First-principles data

| Formula | Symmetry | System | Method | Remark | Result |
|---|---|---|---|---|---|
| Mg₄Te₃S | Amm2 | - | HSE06 hybrid DFT | doubtful: the cell is unstable against strain in DFT | bulk elastic modulus 37 GPa |
| HfNi₂B₂ | I4/mmm | (100) facet, 8.5 Å slab | r2SCAN meta-GGA | - | near-Fermi-level density of states (DOS, window half-width ≈ 0.2 eV) 0.748 states/eV per atom |
| Sn₃Te | P4/mmm | (110) facet, 12.3 Å slab | r²SCAN+SOC | - | work function 4.1 eV |
| NaAcTe2 | R-3m | (11-20) surface, 7.1 Å film | HSE06 hybrid DFT | - | E_surf 0.6 J m-2 |
| Ag₂HgGeSe₃Te | Cm | (010) facet, 4.2 Å slab | r²SCAN+SOC | doubtful: it includes the strain energy of another functional's geometry | E_surf 0.3 J m-2 |
| Sn5Te6 | C2/m | - | HSE06 hybrid DFT | - | near-Fermi-level density of states (DOS, window half-width ≈ 0.4 eV) 0.451 states/eV per atom |
| La3NiSi3 | Imm2 | (010) surface, 10.8 Å film | r²SCAN+rVV10 | - | near-Fermi-level density of states (DOS, window half-width ≈ 0.2 eV) 0.936 states/eV per atom |
| Mg₃Ni₂In₂ | R-3m | - | rev-vdW-DF2 | - | near-Fermi-level density of states (DOS, window half-width ≈ 0.2 eV) 0.332 states/eV per atom |
| In₅PAs₄ | Imm2 | - | r2SCAN meta-GGA | doubtful: the gap is so narrow that the bands may be inverted | hole eff. mass (directional harmonic avg.) 0.060 m_0 |
| SrCo₃Ge₂ | P6/mmm | substitutional aluminum impurity at the germanium site, 1 in every 12 substituted | r²SCAN-L | - | near-Fermi-level density of states (DOS, window half-width ≈ 0.4 eV) 0.909 states/eV per atom |
| Ru₂GeSn | P4/mmm | - | DFT (PBEsol) | - | mean atomic volume 15 A^3/atom |
| BaAu4As2 | C2/m | - | HSE06 hybrid DFT | doubtful: it includes the strain energy of another functional's geometry | enthalpy of formation -0.3 eV atom⁻¹ |